r²SCAN+rVV10 gives F adsorbed on clean Pd(111), coverage 3.8 nm⁻² (A = 0.79 nm² per surface cell) (remark: from a provisional projection; its electronic state is in doubt; r2SCAN+rVV10's magnetism here may be an artefact) an average F-Pd ICOHP for added F at an fcc hollow site bonded to 3 Pd of -1.18 eV and an average F-Pd bond order (ICOBI) for added F at an fcc hollow site bonded to 3 Pd of 0.15.